- Hf4ZnP in I422: r2SCAN second-order elastic constant C11 220 GPa, second-order elastic constant C12 103 GPa, second-order elastic constant C13 86.6 GPa, second-order elastic constant C33 247 GPa, second-order elastic constant C44 101 GPa, second-order elastic constant C66 80.9 GPa